DFT results

Q: What does PBEsol give for the band of the skeletal bend at Mo bonded to four O (mixed with the motion of the slab's own bonds; one mode per cell) at the reacting site after the step O-H* + O-MoO2Cl* → (O)2MoO2* + HCl (earlier: MoO2Cl2 binds at O-H and loses Cl as HCl) on OH/H-terminated Si(100)-(2×1) (one of each per dimer, all OH on the same side of the dimer row) (1.2 nm² cell) (remark: not checked against measurements; the product may have lower forms; less sure, as it couples to atoms that were held; rough, from few k-points)?
A: The sum of the two in-plane components of the infrared intensity per cell is 1.7 km/mol.